compound	space group	method	result
intermetallic YAgAl₃	I4mm	DFT (r2SCAN)	ε″ (interband, 0.5 eV) 16; ε″ (interband, 0.75 eV) 63; ε″ (interband, 1 eV) 30; ε″ (interband, 1.25 eV) 30; ε″ (interband, 1.5 eV) 33; ε″ (interband, 2 eV) 27
MgAlB4	Immm	DFT (r2SCAN)	ε″ (interband, 0.5 eV) 29; ε″ (interband, 0.75 eV) 15; ε″ (interband, 1 eV) 6.0; ε″ (interband, 1.25 eV) 3.8; ε″ (interband, 1.5 eV) 3.1; ε″ (interband, 2 eV) 3.3
ordered Ga₀.₅Al₀.₅	I4₁/amd	DFT (r2SCAN)	ε″ (interband, 0.5 eV) 143; ε″ (interband, 0.75 eV) 80; ε″ (interband, 1 eV) 59; ε″ (interband, 1.25 eV) 29; ε″ (interband, 1.5 eV) 39; ε″ (interband, 2 eV) 22
Hf3NbPd2	P4/mmm	DFT (r2SCAN)	ε″ (interband, 0.5 eV) 70; ε″ (interband, 0.75 eV) 51; ε″ (interband, 1 eV) 44; ε″ (interband, 1.25 eV) 32; ε″ (interband, 1.5 eV) 29; ε″ (interband, 2 eV) 14
Al₃Ir₂NiTiSc₂	Amm2	DFT (r2SCAN)	ε″ (interband, 0.5 eV) 66; ε″ (interband, 0.75 eV) 51; ε″ (interband, 1 eV) 33; ε″ (interband, 1.25 eV) 29; ε″ (interband, 1.5 eV) 30; ε″ (interband, 2 eV) 20
Co₂Al₂Si (cobalt aluminum silicide)	P3̄m1	DFT (r2SCAN)	ε″ (interband, 3 eV) 8.2; ε″ (interband, 5 eV) 12
Pd₂SrAsH	Cmcm	DFT (r2SCAN)	ε″ (interband, 0.5 eV) 25; ε″ (interband, 0.75 eV) 17; ε″ (interband, 1 eV) 19; ε″ (interband, 1.25 eV) 12; ε″ (interband, 1.5 eV) 8.6; ε″ (interband, 2 eV) 8.4
ordered Mg₀.₅Zn₁.₅Al	C2/c	DFT (r2SCAN)	ε″ (interband, 0.5 eV) 215; ε″ (interband, 0.75 eV) 77; ε″ (interband, 1 eV) 40; ε″ (interband, 1.25 eV) 25; ε″ (interband, 1.5 eV) 20; ε″ (interband, 2 eV) 22
intermetallic HfNbAu	P4/nmm	DFT (r2SCAN)	ε″ (interband, 0.5 eV) 36; ε″ (interband, 0.75 eV) 30; ε″ (interband, 1 eV) 23; ε″ (interband, 1.25 eV) 22; ε″ (interband, 1.5 eV) 20; ε″ (interband, 2 eV) 18
intermetallic La₃Pd₂CuAl₃	P6̄2m	DFT (r2SCAN)	ε″ (interband, 3 eV) 11; ε″ (interband, 5 eV) 8.7
Nd₃Se₄ (neodymium selenide)	I4̄3d	r2SCAN+rVV10	ε″ (interband, 0.5 eV) 11; ε″ (interband, 0.75 eV) 3.3; ε″ (interband, 1 eV) 7.5; ε″ (interband, 1.25 eV) 6.1; ε″ (interband, 1.5 eV) 2.8; ε″ (interband, 2 eV) 2.6
intermetallic Y₅Pd₄Ag	P4/mmm	DFT (r2SCAN)	ε″ (interband, 0.5 eV) 24; ε″ (interband, 0.75 eV) 8.9; ε″ (interband, 1 eV) 7.0; ε″ (interband, 1.25 eV) 9.4; ε″ (interband, 1.5 eV) 11; ε″ (interband, 2 eV) 7.1
ZrNi2	Cmcm	DFT (r2SCAN)	ε″ (interband, 3 eV) 14; ε″ (interband, 5 eV) 9.0
211 MAX phase AlTi₂C	-	DFT (r2SCAN)	ε″ (interband, 3 eV) 15; ε″ (interband, 5 eV) 11
intermetallic Sc₄Ni₂Pt	R3̄m	DFT (r2SCAN)	ε″ (interband, 0.5 eV) 56; ε″ (interband, 0.75 eV) 51; ε″ (interband, 1 eV) 36; ε″ (interband, 1.25 eV) 25; ε″ (interband, 1.5 eV) 18; ε″ (interband, 2 eV) 12
intermetallic Hf₂In₃	P4/m	DFT (r2SCAN)	ε″ (interband, 0.5 eV) 56; ε″ (interband, 0.75 eV) 38; ε″ (interband, 1 eV) 29; ε″ (interband, 1.25 eV) 26; ε″ (interband, 1.5 eV) 23; ε″ (interband, 2 eV) 23
Sc6P2TeSe3	C2/m	DFT (r2SCAN)	ε″ (interband, 0.5 eV) 36; ε″ (interband, 0.75 eV) 41; ε″ (interband, 1 eV) 18; ε″ (interband, 1.25 eV) 9.2; ε″ (interband, 1.5 eV) 6.3; ε″ (interband, 2 eV) 4.1
Th3Ni2B2C3	I4/mmm	DFT (r2SCAN)	ε″ (interband, 0.5 eV) 43; ε″ (interband, 0.75 eV) 16; ε″ (interband, 1 eV) 9.6; ε″ (interband, 1.25 eV) 9.7; ε″ (interband, 1.5 eV) 12; ε″ (interband, 2 eV) 15
Mg2Zn	P6222	DFT (r2SCAN)	ε″ (interband, 3 eV) 5.1; ε″ (interband, 5 eV) 1.1
Ti2NiGa3	Pmm2	DFT (r2SCAN)	ε″ (interband, 3 eV) 19; ε″ (interband, 5 eV) 14
Y5NiAg4	P4/mmm	DFT (r2SCAN)	ε″ (interband, 3 eV) 6.1; ε″ (interband, 5 eV) 6.3
InSb₃ (indium antimonide)	Amm2	r2SCAN+rVV10	ε″ (interband, 3 eV) 13; ε″ (interband, 5 eV) 6.5
MnCo3	I4/mmm	DFT (r2SCAN)	ε″ (interband, 3 eV) 14; ε″ (interband, 5 eV) 6.8
intermetallic MgNiPtIn	F4̄3m	DFT (r2SCAN)	ε″ (interband, 0.5 eV) 22; ε″ (interband, 0.75 eV) 7.8; ε″ (interband, 1 eV) 9.1; ε″ (interband, 1.25 eV) 10; ε″ (interband, 1.5 eV) 10; ε″ (interband, 2 eV) 14
intermetallic BaAu₂Al₂	C2/c	DFT (r2SCAN)	ε″ (interband, 0.5 eV) 57; ε″ (interband, 0.75 eV) 43; ε″ (interband, 1 eV) 30; ε″ (interband, 1.25 eV) 25; ε″ (interband, 1.5 eV) 20; ε″ (interband, 2 eV) 15
Y6NiS5	C2/m	DFT (r2SCAN)	ε″ (interband, 0.5 eV) 46; ε″ (interband, 0.75 eV) 36; ε″ (interband, 1 eV) 26; ε″ (interband, 1.25 eV) 20; ε″ (interband, 1.5 eV) 15; ε″ (interband, 2 eV) 8.0
intermetallic Sc₂RuCu	P4/mmm	DFT (r2SCAN)	ε″ (interband, 3 eV) 10; ε″ (interband, 5 eV) 8.7
intermetallic NbFeRu₂	Fm3̄m	DFT (r2SCAN)	ε″ (interband, 3 eV) 33; ε″ (interband, 5 eV) 12
Ni2Ga	C2/m	DFT (r2SCAN)	ε″ (interband, 0.5 eV) 46; ε″ (interband, 0.75 eV) 41; ε″ (interband, 1 eV) 39; ε″ (interband, 1.25 eV) 39; ε″ (interband, 1.5 eV) 30; ε″ (interband, 2 eV) 17
LaFe3Si2	P63/mmc	DFT (r2SCAN)	ε″ (interband, 0.5 eV) 57; ε″ (interband, 0.75 eV) 39; ε″ (interband, 1 eV) 31; ε″ (interband, 1.25 eV) 23; ε″ (interband, 1.5 eV) 21; ε″ (interband, 2 eV) 17
intermetallic Ni₂InSn	Pmmn	DFT (r2SCAN)	ε″ (interband, 3 eV) 14; ε″ (interband, 5 eV) 6.1
Fe5Co3	R-3m	DFT (r2SCAN)	ε″ (interband, 3 eV) 17; ε″ (interband, 5 eV) 5.1